Calculated properties

With DFT (r2SCAN), we obtain for cubic lead bromide in Fm-3m a relative energy of the rutile form of -13 meV per atom.
Calculations on orthorhombic strontium iodide in Pbca with DFT (r2SCAN) yield a relative energy of the rutile form of 11 meV per atom.
Calculations on fluorite CdF2 in Fm-3m with DFT (r2SCAN) yield a relative energy of the rutile form of 47 meV per atom.
With DFT (r2SCAN), we obtain for SrBr2 in Pbca a relative energy of the rutile form of 30 meV per atom.